First-principles data

At the DD-PBE0 on r²SCAN geometries level, amorphous Si$_2$N$_2$O with one added Ta atom (Fermi level at mid-gap) (remark: not checked against measurements; a learned potential made the glass; the guest binds to a flaw of the glass in some cells) shows a q of the most stable charge state of 1 e. At the DFT-PBEsol level, the band of the bend of OH bonded to Hf (one mode per cell) at the reacting site before the step O-H* + RuCp2 → O-Ru(C5H5)* + CpH on hydroxylated monoclinic HfO$_2$($\bar{1}$11) slab carrying 2.3 bridging and 2.3 terminal OH groups per square nanometer (1.3 nm² cell) (remark: not checked against measurements; rough, from few k-points) shows an integrated IR absorption intensity per cell, summed over both in-plane polarisations of 53 km/mol. According to r²SCAN ΔSCF, an O atom (of a hydroxyl; neighbours In at 2.24 Å (which has 6 O), In at 2.40 Å (6 O), In at 2.47 Å (6 O); H at 0.977 Å; 0.98 Å from the defect) at interstitial H (charge +1; as a hydroxyl; nearest metals In at 2.4 Å, In at 2.6 Å, In at 2.6 Å, In at 2.8 Å and In at 2.9 Å) in amorphous indium gallium oxide with an atomic In:Ga ratio of 3:1 (remark: a learned potential made the glass; without the cell's charged background, about 0.2 eV higher per unit of positive charge) has a ΔE$_B$(O 1s) with respect to the pristine-film O average of 1.31 eV. At the RPBE//r²SCAN+rVV10 level, the removal of one surface atom as MgF2(g) on MgO(111) fluorinated to 13.1 bridging F per nm², then loaded with 4.4 adsorbed HF per nm² (0.92 nm² cell) (remark: not checked against measurements; a rebuilt layer, which a real surface needn't reach; an upper bound) shows a lowest removal energy found among the sites, with any ligands supplied by the surface of 3.92 eV. According to PBEsol ΔSCF on r²SCAN+rVV10 geometries, a surface O atom (bonded to H and Ga, and to Zr of the adsorbate; 0.2 Å below the adsorbate-free surface's top heavy atom) beside the adsorbed product of the step O-H* + ZrCp(NMe2)3 → O-Zr(C5H5)(NMe2)2* + HNMe2 on hydroxylated β-Ga2O3(010), with 5.8 terminal OH and 5.8 bridging OH per nm² (coverage 0.73 per nm²) (remark: its lab check passed, but had no case like this; the product may have lower forms) has an O 1s binding energy (referenced to the vacuum level of the adsorbate-free surface, calibrated to one measured line) of 537.16 eV and an O 1s relative binding energy (substrate line set to zero) of 1.38 eV. According to HSE06 ΔSCF on r²SCAN+rVV10 geometries, a surface Ga atom (bonded to 3 N, and to C of the adsorbate; 0.1 Å above the adsorbate-free surface's top heavy atom; one of 2 alike) beside intact adsorbed hexafluorobutadiene on bare GaN(10-10) (coverage 1.01 per nm²) (remark: its lab check passed, but had no case like this) has a Ga 2p3/2 relative binding energy (substrate line set to zero) of 0.34 eV. At the hybrid DFT (HSE06) level, a vanadium substitutional on boron in boron nitride (F$\bar{4}$3m) (charge -1, spin 3/2, about C3v symmetry, nucleus: V with 4 N at 1.85 to 1.86 Å, part of the defect and with the most spin) (remark: not checked against measurements) shows a C$_Q$(⁵¹V) of 10.3 MHz and a η of 0.00. At the r²SCAN-D4//ωB97X-D3(BJ) level, the gas-phase reaction MoCp2 + Si(OH)(OSiH3)3 → MoH(OSi(OSiH3)3)Cp2 (second reactant: a molecular model of a lone silanol; surface modeled: silica) (remark: not checked against measurements) shows a ΔH‡ (298 K, triplet path, vs. separated reactants) of 46.4 kJ/mol. According to PBEsol ΔSCF on r²SCAN+rVV10 geometries, a surface Ta atom (bonded to H and 10 Ta; level with the adsorbate-free surface's top heavy atom; one of 2 alike) beside reacted C2H4 (split into C2H2 (on Ta) and 2 × H (on Ta)) on bare Ta(110) slab (coverage 0.81 per nm²) (remark: other products may be lower) has a Ta 4f7/2 binding energy (referenced to the Fermi level, calibrated to one measured line) of 21.89 eV and a Ta 4f7/2 relative binding energy (substrate line set to zero) of 0.33 eV. At the RPBE on r²SCAN geometries level, amorphous TiSi with one added Pt atom (relaxed from the largest voids, mean over sites) (remark: the same calculation in r2SCAN missed its lab check; a learned potential made the glass; single hops understate the barrier to diffusion) shows an energy barrier of the most facile single hop of 1.31 eV and a saddle-point energy of the lowest-barrier hop relative to bulk Pt of 0.09 eV. At the PBEsol ΔSCF on r²SCAN geometries level, the magnesium–vacancy complex (Mg$_{\mathrm{Si}}$–Va$_{\mathrm{C}}$) in 4H-carborundum (P6$_3$mc) (4H polytype, charge 0, on the C site with 4 Si at 1.88 to 1.90 Å and the Si site with 4 C at 1.88 to 1.89 Å, atom: Mg with 3 C at 2.08 to 2.10 Å, part of the defect) (remark: such values missed their lab check, which had only other elements; the frozen core may make Mg's shifts 10 to 20% too large) shows a ΔE$_B$(Mg 2p) relative to Mg_Si (q = -2) of 1.61 eV. According to LAK with a full core hole on r²SCAN geometries, an O atom (of a hydroxyl; neighbours Zn at 1.99 Å (which has 4 O), Zn at 2.00 Å (4 O), Zn at 2.08 Å (4 O); H at 0.977 Å; 0.98 Å from the defect) at interstitial H (charge +1; as a hydroxyl; nearest metals Zn at 2.5 Å, Zn at 2.5 Å, Zn at 2.5 Å, Zn at 2.6 Å and Zn at 2.7 Å) in amorphous indium zinc oxide with an atomic In:Zn ratio of 1:5 (remark: such values missed their lab check; a learned potential made the glass) has an O K-edge absorption onset shift relative to the same atom without the defect of 2.28 eV and a defect-induced shift of the same atom's O K-edge absorption centroid of 1.04 eV. According to r²SCAN+rVV10, the etch step (*C)2(*CF)CF + F(g) → (*C)(*CF)CF2 + *C• (F• breaking the C-C back bond) on diamond(100)-(2×1), with one F on each dimer atom (1.01 nm² cell) has a change in zero-point energy from the adsorbed state to the transition state of -0.02 eV, a ΔZPE‡ (separated reactants → TS) of -0.02 eV, a ΔZPE_ads (before reaction) of 0.01 eV and a zero-point contribution to the reaction energy, referenced to the separated reactants and taken to the product of 0.06 eV. According to harmonic transition-state theory on rev-vdW-DF2, TiCl$_4$* + SiH$_3$* → TiCl$_3$* + SiH$_3$Cl* on Ti$_5$Si$_3$(0001) (Si/Ti termination) (remark: this method missed its lab check on barriers; the program warned about an electronic state; a much lower path may exist; only an estimate, as no saddle converged; further bonds break past the saddle) has a log10 of the forward rate constant in s⁻¹ at 200 °C, per site at unit coverages of -18.4, a log10 of the forward rate constant in s⁻¹ at 300 °C, per site at unit coverages of -12.8, a log10 of the forward rate constant in s⁻¹ at 400 °C, per site at unit coverages of -8.8 and a base-10 logarithm of the per-site reverse rate constant in s⁻¹ at 300 °C and unit coverages of -19.7. According to hybrid DFT (HSE06), OH on Se's site in free-standing monolayer WSe2 (2H) under 2% biaxial compression (remark: such values missed their lab check) has a (+1/0) thermodynamic transition level above the valence band edge of 1.44 eV, a (+1/0) thermodynamic transition level below the conduction band edge of 0.71 eV, an ε(+1/0) vs. vacuum of -3.96 eV, a (0/-1) thermodynamic transition level above the valence band edge of 1.95 eV, a (0/-1) thermodynamic transition level below the conduction band edge of 0.20 eV and an ε(0/-1) vs. vacuum of -3.45 eV. At the r²SCAN+rVV10 level, the reaction Si-Si + H2 → Si-H + H-Si of one molecule with one Si-Si bond in Si$_{40}$O$_{70}$ model of amorphous SiOₓ with x = 1.75 (lowest found in a search over such bonds) (remark: barely checked against measurements; the glass is a bond-switching model; probably about 0.2 eV too low, to judge by coupled cluster on molecules) shows a TS energy (relative to the isolated molecule and bare glass) of 2.26 eV.